Simulation summary

When In3PAsSb in Pm, No. 6 (-1% biaxial strain parallel to (001)) is calculated with r²SCAN, the longest As bond length in the first coordination shell is 2.674 angstrom and the out-of-plane strain normal to (001) is 0.589 %. When VW3Te8 in P-6m2, No. 187 is calculated with BEEF-vdW (remark: doubtful: it includes the strain energy of another functional's geometry), the formation enthalpy is -0.07 eV per atom. When InSc3N4 in R3m (+3.6% biaxial strain in the (0001) plane) is calculated with r²SCAN, the a-axis length is 3.607 angstrom, the lattice constant c is 32.91 angstrom, the density ρ is 4.107 g/cc, the avg. NN distance rNN is 2.114 angstrom, the minimum distance from N to its nearest neighbors is 2.088 angstrom and the longest N bond length in the first coordination shell is 2.201 angstrom. We ran HSE06 on LaCoSn6 in P4/mmm (remark: without LO-TO splitting) and found that its highest-frequency Γ mode without LO–TO splitting is 164 cm-1. When CuSc2Mg2 in I4/mmm, No. 139 is calculated with GGA-PBEsol (remark: without LO-TO splitting), the highest-frequency Γ mode without LO–TO splitting is 262 cm-1. We ran r²SCAN on NiCo2Fe in I4/mmm, No. 139 and found that its formation enthalpy is -0.03 eV per atom. We ran GGA-PBEsol on cubic VSrO3 (remark: doubtful: the k-mesh, or the interpolation on it, may be too coarse) and found that its degree of spin polarisation around EF is 13.76 % and its max. atomic spin moment ms is 0.294 μB. When Ni3Pd2Co2 in R3m, No. 160 is calculated with r²SCAN, the density of states within about 0.2 eV of the Fermi energy is 1.076 states/eV per atom, the degree of spin polarisation around EF is -70.29 % and the max. atomic spin moment ms is 2.024 μB. When Ni6Fe in R-3m, No. 166 is calculated with MACE-MPA-0 (machine-learned potential), the formation enthalpy is 0.00 eV per atom. When AlNi2Cd in P4/mmm, No. 123 is calculated with LDA, the V/N is 12.7 Å3/atom. We ran r²SCAN on LuCoAl2 in Cmcm and found that its lowest Γ-point phonon frequency excluding acoustic modes (imaginary reported as negative) is 93.81 cm-1. We ran GGA-PBEsol on ordered MnS0.25Se0.75 in Amm2, No. 38 (at the lattice parameters of Zn4SSe3) and found that its total magnetic moment per atom is 2.24 Bohr magnetons per atom. When CdK2Cl4 in C2/m, No. 12 is calculated with GGA-PBEsol, the V/N is 26.7 Å3/atom. When ordered Cd0.875Zn0.125S0.875Se0.125 in R3m, No. 160 is calculated with SevenNet-l3i5 (machine-learned potential), the lowest Γ-point phonon frequency excluding acoustic modes (imaginary reported as negative) is 19.09 cm-1. We ran r²SCAN on ZnBeSi2As4 in I-42m, No. 121 and found that its density ρ is 4.443 g/cc, its avg. NN distance rNN is 2.300 angstrom, its a-axis length is 5.423 angstrom, its lattice constant c is 10.93 angstrom and its Si-site bond length averaged over the 4 nearest neighbours is 2.385 angstrom. When WYAs3 in P21/m, No. 11 is calculated with WC, the optical reflectivity at a wavelength of 589 nm is 37.30 %, the refractive index at 589 nm is 2.582, the 589 nm extinction coefficient is 1.908, the refractive index at 193 nm is 1.514 and the 193 nm extinction coefficient is 1.696.